formula & space group & system & method & remark & result \\
\hline
monoclinic HfO2 & P21/c & Na on Hf's site, net spin 3 μB at charge +2 and 2 μB at charge +1 & HSE06 + one-dimensional multiphonon theory & the spin is unsure; the same atoms are lower as another defect; the host also self-traps holes; such values missed their lab check badly, and real capture can be far faster & hole trapping cross-section at 300 K, direct multiphonon mechanism, trap charge +1 before capture 1e-18 cm²; hole trapping cross-section at 150 K, direct multiphonon mechanism, trap charge +1 before capture 1.6e-20 cm²; hole trapping cross-section at 450 K, direct multiphonon mechanism, trap charge +1 before capture 7.3e-18 cm²; hole capture coefficient C$_p$ at 300 K by direct multiphonon capture, initial charge state +1 6.6e-12 cm³/s; E$_a$ of the hole-capture cross-section σ$_p$(T) around 300 K (initial charge state q = +1) 0.14 eV \\
ceria (ceric oxide) & Fm-3m & $\mathrm{Cr_{i}}$ center & G0W0@r2SCAN + r2SCAN relaxation energies & a lower state may be missing; less sure for a partly filled d or f shell; r2SCAN misplaces the host's 4f levels; a charge may not be stable; an unsure finite-size correction; the host's gap may be too narrow; not converged with the cell's size; not checked against measurements & E(+6/+5) - E$_{VBM}$ -0.24 eV \\
α-cristobalite SiO2(101) with 4.9 single silanols per nm² & - & C atom (in C16H41HfN4; bonded to 2 H, N and C; one of 8 alike) of reacted Hf(NEt2)4 (turned into C16H41HfN4 (with H from the slab, on O)), coverage 0.61 per nm² & r2SCAN+rVV10 & other products may be lower & bond length d(C-H) 1.10 Å; bond length d(C-N) 1.45 Å; d_C-C 1.52 Å; height above the topmost non-hydrogen atom of the adsorbate-free surface 1.9 Å \\
HCOOH_ads on rhodium (111) & - & - & rev-vdW-DF2 & this method missed its lab check; some starts fell apart, so it may be short-lived & adsorption energy, with more negative values meaning stronger binding -0.74 eV; formation energy relative to H$_2$O(g), CH$_4$(g) and H$_2$(g) 1.23 eV \\
H-terminated Si$_{0.5}$Ge$_{0.5}$(100)-(2×1) (one H per dimer atom) & - & Al atom (in C2H6Al; bonded to 2 C, and to Ge of the surface) of reacted AlMe3 (split into C2H6Al (on Ge) and CH3 (on Si)), adsorbate coverage of 0.82 per nm² & r2SCAN ΔSCF on r2SCAN+rVV10 geometries & not checked against measurements; one random arrangement of the alloy; other products may be lower & XPS chemical shift of Al 2p3/2 with respect to Al bound to 3 C in gaseous trimethylaluminium -1.69 eV; initial-state part of the Al 2p3/2 shift (relative to Al bonded to 3 C in gaseous AlMe3) 0.66 eV; final-state (screening) part of the Al 2p3/2 shift (relative to Al bonded to 3 C in gaseous AlMe3) -2.35 eV \\
polar orthorhombic zirconium(IV) oxide & - & $\mathrm{Cr_{Zr}}$ center & r²SCAN & - & Q$_{Bader}$(Cr), q = +2 2.28 e; Q$_{Bader}$(Cr), q = +1 2.19 e; Q$_{Bader}$(Cr), q = 0 2.07 e; Q$_{Bader}$(Cr), q = -1 1.88 e; Q$_{Bader}$(Cr), q = -2 1.52 e \\
bare Si(100), with buckled dimers (p(2×2)) versus amorphous SiO2 with 4.1 OH per nm² & - & initial uptake of GeH4 with no inhibitor, precursor at 10 Pa & transition-state theory on HSE06-D3(BJ)//r2SCAN+rVV10 (no better than guessing on published processes) & r2SCAN+rVV10 missed its lab check on sticking probabilities; first steps on ideal surfaces, not a film's selectivity; one patch of a glass that a learned potential made; the reference surface relaxed to a lower form; the slab has a lower form; this approach missed its lab check on selectivity; uptake on bare Si may be too low & log10 uptake rate ratio (bare Si to SiO$_2$) at 400 °C 12.5; log10 uptake rate ratio (bare Si to SiO$_2$) at 500 °C 11.0; log10 uptake rate ratio (bare Si to SiO$_2$) at 600 °C 9.4 \\
rutile SnO2 & P42/mnm & interstitial Mn & r2SCAN with HSE06 band edges & a lower state may be missing; less sure for a partly filled d or f shell; an unsure finite-size correction; the host's gap may be too narrow & E(+4/+3) - E$_{VBM}$ 0.98 eV; E$_{CBM}$ - E(+4/+3) 1.87 eV; E(+3/+2) - E$_{VBM}$ 2.20 eV; E$_{CBM}$ - E(+3/+2) 0.65 eV \\
O-site F dopant in amorphous InGaZnO (In/Ga/Zn = 1/4/1) & - & for E$_F$ at the conduction band minimum and ½F$_2$ and ½O$_2$ reservoirs, at the oxygen site formerly bound to gallium at 1.83, 1.92 and 2.15 Å & DD-PBE0 & a learned potential made the glass; not checked against measurements; one site in one model & defect formation energy E^f[X^q] for q = +1 0.34 eV; defect formation energy E^f[X^q] for q = -1 0.21 eV \\
β-Si3N4 & P63/m & Ge on N's site, charge -1, on the N site with 3 Si at 1.73 to 1.74 Å & r²SCAN & such values missed their lab check & nitrogen 1s initial-state chemical shift in binding energy, referenced to the perfect lattice and averaged over the 2 atoms in the lower-valued of 2 distinct sets lying 2.9 Å from the centre of the defect -0.93 eV; mean N 1s BE shift vs. defect-free bulk in the initial-state approximation (2 atoms 2.9 Å from the defect centre, higher-valued of 2 groups at this distance) -0.70 eV; initial-state N 1s core-level binding-energy shift relative to the perfect crystal, averaged over 2 atoms 3.0 Å from the defect center -0.56 eV; initial-state N 1s core-level binding-energy shift relative to the perfect crystal, averaged over 3 atoms 3.2 Å from the defect center -0.42 eV; initial-state ΔBE(N 1s) vs. defect-free crystal (single atom at r = 3.7 Å from defect center) -0.26 eV \\
Br2 adsorbed on Si(100)-(2×1), with one H on each dimer atom & - & coverage 0.85 per nm², reacted: split into 2 × Br (on Si), 1 Br-Br bond opened & r2SCAN+rVV10 & not checked against measurements; other products may be lower & reaction energy for chemisorption from the gas, with reaction at the surface (negative = exothermic) -2.86 eV \\
gaseous Ta(NMe2)⁻ & - & quartet, anion of: (dimethylamido)tantalum & ωB97X-D3(BJ) & - & Ta–N separation 2.010 Å \\
alpha-AlF3 & R-3c & Ga on Al's site & r²SCAN & this charge state isn't settled & distance between Ga and its nearest neighbor F in the +1 charge state 1.80 Å; displacement of Ga from the lattice site in charge state +1 0.28 Å \\
Ru(0001)-(2×2)-O (0.25 ML, hcp sites) & - & MoF6 adsorbed, supercell area of 1.01 nm² & rev-vdW-DF2//r2SCAN+rVV10 & not checked against measurements & ΔE$_{ads}$ for the molecularly adsorbed state (negative = stable) -0.66 eV \\
gas-phase reaction MoO2I2 + NH3 → MoO2I(NH2) + HI & - & - & ωB97M-V//PBE0-D3(BJ) & not checked against measurements & 298 K reaction enthalpy 38.5 kJ mol⁻¹; Δ$_r$G (298 K, 1 bar) 38 kJ mol⁻¹; Δ$_r$G (500 K, 1 bar) 36 kJ mol⁻¹; Δ$_r$G (700 K, 1 bar) 33 kJ mol⁻¹ \\
gaseous InMe(OEt) & - & name: ethoxo(methyl)indium & ωB97M-V without VV10//ωB97X-D3(BJ) & not checked against measurements & isotropic static electronic polarizability 13.8 Å^3 \\
InGaZnO$_4$ (amorphous, low density, 4.75 g/cm³) & - & O atom (bonded to 1 In, 1 Ga and 1 Zn at 1.81 to 2.05 Å), no defects, quench #8 & r2SCAN with semicore states & such values missed their lab check; a learned potential made the glass & ¹⁷O quadrupole coupling C_Q (eQV_zz/h) 5.99 MHz \\
Si-O hydrolysis step in acidic wet etching of SiO$_2$ (modeled by the Si(OH)$_2$F-OSiH$_3$ cluster) with aqueous H$_3$O⁺ & - & 1 further explicit water, etchant at 1 mol/L, associative path & DLPNO-CCSD(T)/CBS//B3LYP-D4 plus ωB97M-V/SMD solvation & this method missed its lab check; a structure keeps a stray imaginary mode; with so few waters the separated reactants lie too high, so the etchant seems too reactive & free energy of the second transition state (Si–O bond breaking and hydrogen transfer) with respect to the isolated reactants at 25 °C 86.0 kJ mol⁻¹ \\
indium zinc oxide (amorphous, 2 In per 1 Zn) & - & O atom (bonded to 4 In at 2.13 to 2.26 Å), no defects, quench #1 & HSE06 on r2SCAN geometries & such values missed their lab check; a learned potential made the glass & ¹⁷O quadrupole coupling C_Q (eQV_zz/h) 1.32 MHz \\
fcc Ir Σ3(111)[1-10] symmetric tilt GB (coherent twin) with Al solute & - & substitutional at Ir site, 5.21 solute atoms/nm² & r²SCAN & - & minimum Al-Ir distance 2.69 Å; Bader charge of the Al solute 2.31 e; Δδ$_n$ (normal expansion, relative to clean GB) -0.03 Å \\
SiH$_2$Cl$_2$ adsorption complex on clean Ti(0001) & - & coverage 0.84 per nm², reacted: split into SiH (on Ti), H (on Ti) and 2 × Cl (on Ti), 1 Si-H and 2 Si-Cl bonds opened & vdW-DF2 & the same calculation in r2SCAN+rVV10 missed its lab check & reaction energy for chemisorption from the gas, with reaction at the surface (negative = exothermic) -5.65 eV \\
AlN (wurtzite), Sc content 8.33% of cation sites & - & (0001) film, -3% biaxial strain, one Al$_{44}$Sc$_4$N$_{48}$ SQS, single-domain & r2SCAN+rVV10 & not checked against measurements & stiffness coefficient C11 428 GPa; stiffness coefficient C12 183 GPa; stiffness coefficient C13 125 GPa; stiffness coefficient C33 418 GPa; stiffness coefficient C44 99 GPa \\
interstitial H near the pseudomorphic Al$_{0.25}$Ga$_{0.75}$N/GaN(0001) interface & - & 5.3 Å from interface 1 on the GaN side, Ga-polar GaN(0001)/Al$_{0.25}$Ga$_{0.75}$N, bound to 1 N in the +1 charge state and 3 Ga in the -1 state & HISS & one site in one model; one charge is only metastable; the same calculation in HSE06 missed its lab check & ε(+1/0) − E$_{VBM}$, GaN 4.29 eV \\
alpha-diarsenic triselenide & - & $\mathrm{F_{Se}}$ center, Wyckoff position 4e, coordinated by 2 As at 2.41 Å on average & HSE06 & this method missed its lab check & E(+1/0) - E$_{VBM}$ 0.97 eV; E$_{CBM}$ - E(+1/0) 1.08 eV; E(0/-1) - E$_{VBM}$ 1.22 eV; E$_{CBM}$ - E(0/-1) 0.83 eV \\